Computed values

monoclinic BiVO₄ in #14 | r2SCAN | shear modulus: 20 GPa | elastic modulus (E): 49 GPa
trigonal LaMnAlO₄ in #143 | r2SCAN+U | heat of formation: -3.1 eV/atom
tetragonal SrTi₃Ag₅ in #139 | r2SCAN (remark: the magnetic order is undecided) | magnetic moment per atom: 0.0 μB/atom
Cu2RuO4 in P41 | r2SCAN | calculated band gap Eg: 0.3 eV
triclinic CrSn₃P₄ in #2 | the learned potential PET-OMATPES, at its own relaxed structure and not DFT's | equilibrium volume predicted by a machine-learned interatomic potential: 20.75 Å3/atom | E_f (MLIP energies, MLIP-relaxed geometries): -0.105 eV/atom | machine-learned force field energy above the hull of competing phases at MLFF-optimised geometries: 109 meV/atom
monoclinic ZnHfS₃ in #11, no spin | r2SCAN+rVV10 | mass density: 5.24 g/cm³ | cohesion energy: 4.92 eV/atom
NbWTe4 in P-1 | r2SCAN | magnetic moment per atom: 0.0 μB/atom
monoclinic Zr₂WSe₇ in #5 | r2SCAN+rVV10 | heat of formation: -1.0 eV/atom
orthorhombic Cu₇O₄(AsO₄)F₄ in #43 | r2SCAN | heat of formation: -1.1 eV/atom
triclinic BaZr₄Si₂ in #2 | r2SCAN (remark: the magnetic order is undecided) | largest atomic magnetic moment: 0.29 μB | Js: 0.00 T | absolute value of the spin polarization at EF: 1 %
CoHf2Se6 in P-3m1 | r2SCAN+rVV10 | mass density: 7.21 g/cm³ | energy relative to competing phases: 38 meV/atom | cohesion energy: 4.96 eV/atom | density of states at the Fermi level: 0.06 per eV per atom
trigonal Ni₁₈AlO₃₈ in #147 | r2SCAN | mass density: 4.88 g/cm³ | cohesion energy: 4.38 eV/atom | density of states at the Fermi level: 0.32 per eV per atom